* Al1 Ga1 S2 Te1 (space group Imm2), superlattice, 1/1 stacking: PET-OMat-S (machine-learned potential) heat of formation -0.73 eV per atom
* Co1 Mg1 Pt1 Si2 (space group Amm2), superlattice, 2/2 stacking: HSE06 hybrid DFT (remark: doubtful: it includes the strain energy of another functional's geometry) heat of formation -0.42 eV per atom
* Ga1 Nb2 O8 Sc1 (space group P2), superlattice, 1/1 stacking: DFT-LDA (remark: doubtful: it includes the strain energy of another functional's geometry) heat of formation -3.21 eV per atom
* Ni2 Ta3 (space group I4/mmm): DFT-LDA (remark: doubtful: it includes the strain energy of another functional's geometry) heat of formation -0.17 eV per atom